Calculated properties

the aqueous reaction HF + SiF3(CH2NH2) → CH3(NH2) + SiF4, undissociated molecules at 1 mol/L in pure water, no explicit solvent by ωB97M-V/SMD//B3LYP-D4 (remark: checked against only a few measurements; the continuum hydrates HF too weakly) => Gibbs energy of reaction at 25 °C -116.0 kJ/mol, electronic energy of reaction -115.4 kJ/mol
aq. reaction producing AlFCl2(H2O) + SbH3 from HF + AlCl2(SbH2)(H2O), undissociated molecules at 1 mol/L in pure water, no explicit solvent by DLPNO-CCSD(T)/CBS//B3LYP-D4 plus ωB97M-V/SMD solvation (remark: checked against only a few measurements; the continuum hydrates HF too weakly) => Gibbs energy of reaction at 25 °C -133.8 kJ/mol